Q³ α-cristobalite SiO$_{2}$(101) surface (4.9 SiOH nm⁻²), band of the bend of OH bonded to Si (the lower in wavenumber of 2 such; one mode per cell) at the reacting site after the step O-HfCl3* + NH3 → O-HfCl2(NH2)* + HCl (earlier: HfCl4 binds at O-H and loses Cl as HCl), 1.6 nm² supercell by DFT-PBEsol (remark: not checked against measurements; another conformer than in r2SCAN+rVV10; the product may have lower forms; rough, from few k-points) => per-cell infrared absorption intensity summed over x and y in the surface plane 7.1 km/mol
amorphous InGaZnO4 with 6.9 OH per nm², band of the umbrella of SiH3 bonded to O (mixed with the antisymmetric deformation of SiH3 bonded to O; one mode per cell) at the reacting site after the step O-H* + SiH3(NiPr2) → O-SiH3* + HNiPr2, 1.2 nm² cell by DFT-PBEsol (remark: not checked against measurements; one small patch, and a learned potential made the glass; the product may have lower forms; rough, from few k-points) => per-cell infrared absorption intensity summed over x and y in the surface plane 68 km/mol
β-Si$_{3}$N$_{4}$(0001) with OH and NH coverages of 6.0 and 6.0 nm⁻², band of the N-H stretch of hydrogen-bonded NH bonded to two Si (one mode per cell) at the reacting site after the step O-H* + HfCl4 → O-HfCl3* + HCl, 1.5 nm² supercell by rev-vdW-DF2 (remark: not checked against measurements; the product may have lower forms) => infrared intensity I$_{⊥}$ (per cell, field perpendicular to the surface plane) 27 km/mol
clean Ru(0001) surface, band of the antisymmetric deformation of CH3 bonded to N (the lower in wavenumber of 2 such; one mode per cell) at the reacting site after the step NMe2* → MeN=CH2* + H* (earlier: NMe2 is adsorbed alone), 1.0 nm² supercell by r²SCAN+rVV10 (remark: not checked against measurements; the product may have lower forms) => infrared intensity I$_{⊥}$ (per cell, field perpendicular to the surface plane) 0.0 km/mol
Si(100)-(2×1), with one NH2 and one H on each dimer, and every NH2 on the same side of the row, band of the antisymmetric C-H stretch of CH3 bonded to N (the lower in wavenumber of 2 such; 3 modes per cell) at the reacting site after the step N-H* + Hf(NEtMe)4 → N-Hf(NEtMe)3* + HNEtMe, 1.2 nm² cell by rev-vdW-DF2 (remark: not checked against measurements; the product may have lower forms) => infrared intensity I$_{⊥}$ (per cell, field perpendicular to the surface plane) 39 km/mol
bare monoclinic HfO2(-111), band of the antisymmetric Hf-O stretch of O bonded to two Hf (one mode per cell) at the reacting site after the step HfCl3* → HfCl2* + Cl* (earlier: HfCl4 dissociates at its bond to Cl), 1.3 nm² cell by DFT-PBEsol (remark: not checked against measurements; the product may have lower forms; rough, from few k-points) => per-cell infrared absorption intensity summed over x and y in the surface plane 380 km/mol
clean Ir(111) surface, band of the bend of CH bonded to two C, Ir and Ru (mixed with the C-C stretch of CH bonded to two C and Ru; wag of CH2 bonded to C and Ir; the highest in wavenumber of 3 such; one mode per cell) at the reacting site after the step Ru(EtCp)2 → C14H17Ru* + H* (Ru(EtCp)2 dissociates at a C-H bond of an ethyl's CH3), 1.0 nm² supercell by rev-vdW-DF2 (remark: not checked against measurements; the product may have lower forms) => infrared intensity I$_{⊥}$ (per cell, field perpendicular to the surface plane) 0.9 km/mol
Al$_{2}$O$_{3}$ (amorphous, surface OH: 7.2 nm⁻²), band of the Al-O stretch of OH bonded to Al (mixed with the motion of the slab's own bonds; bend of OH bonded to Al; the lower in wavenumber of 2 such; one mode per cell) at the reacting site before the step O-H* + HfCl4 → O-HfCl3* + HCl, 1.1 nm² supercell by DFT-PBEsol (remark: not checked against measurements; one small patch, and a learned potential made the glass; other bonds also changed, which the equation doesn't show; less sure, as it couples to atoms that were held; rough, from few k-points) => per-cell infrared absorption intensity summed over x and y in the surface plane 36 km/mol
bare Si$_{0.25}$Ge$_{0.75}$(001)-2×1, band of the Si-Si stretch of SiH2 bonded to C and Si (mixed with the motion of the slab's own bonds; one mode per cell) at the reacting site after the step SiH3CH3(g) → SiH2CH3* + H* (at the two atoms of one dimer (bare Si and bare Si)), 2.5 nm² supercell by DFT-PBEsol (remark: not checked against measurements; the product may have lower forms) => infrared intensity I$_{⊥}$ (per cell, field perpendicular to the surface plane) 0.6 km/mol